Crystal; System; Theory; Remark; ⁶⁷Zn quadrupole coupling constant (C_Q) [MHz]
amorphous InGaZnO₄; Zn atom (bonded to 5 O at 1.94 to 2.29 Å), defect-free, melt-quenched sample 5; HSE06 on r²SCAN geometries; "such values missed their lab check; a learned potential made the glass"; 22.8